DFT results

Crystal	Theory	Result
P-for-Ge substitution at plane 2, site 1 (2 Ge + 2 Si coordination) in a-Ti0.50(Si,Ge)0.50-on-Si0.5Ge0.5 contact sample 2	r2SCAN (VASP, relaxed, k points: 4)	segregation energy E_seg from the bulk -0.52 eV; shift in the Schottky barrier for electrons -0.124 eV; added volume ΔV from the dopant -2.29 Å³
B_Si defect coordinated to 1 Ti and 4 Si at site 2 in plane 2 of Si/a-Ti0.50Si0.50 junction sample 26	r2SCAN (VASP, unrelaxed, k points: 2)	segregation energy E_seg from the bulk -0.96 eV; shift in the Schottky barrier for electrons 0.160 eV
P-on-Si defect in atomic layer 5 (site 8, next to 4 Si atoms) of the Si/amorphous Ti0.50Si0.50 junction, wide sample 1	r2SCAN (our DFT code, unrelaxed, k points: 3)	segregation energy E_seg from the bulk -0.19 eV; shift in the Schottky barrier for electrons -0.364 eV
Ga-for-Ge substitution at plane 2, site 3 (2 Ge + 2 Si coordination) in a-Ti0.33(Si,Ge)0.67-on-Si0.5Ge0.5 contact sample 2	HSE06 with spin–orbit coupling	segregation energy E_seg from the bulk -0.24 eV; shift in the Schottky barrier for electrons 0.244 eV